First-principles data

## Ba2O6TiZr (P4mm)
r²SCAN results
formation energy from the elements: -3.55 eV per atom

## MoN2Nb (P3m1)
LDA results
mass per unit volume: 7.414 g/cm3
mean nearest-neighbor separation: 1.948 Å
lattice constant a: 3.079 Å
length of lattice vector c: 5.917 Å
Mo-site bond length averaged over the 4 nearest neighbours: 2.006 Å

## Ba4O10PtTi2 (Cmce), +1% uniaxial strain along [010]
GGA-PBE results
computed minimum direct band gap: 2.039 eV

## B3CV16Y4 (P-6m2)
GGA-PBE results
largest local magnetic moment (spin contribution): 0.000 μB